Computed values

| crystal | symmetry | theory | theoretical band gap Eg [eV] |
|---|---|---|---|
| AcCoNbO6 | C2 | r2SCAN+U | 2.0 |
| Rb2GeO3 | P21/c | hybrid DFT (HSE06) | 4.8 |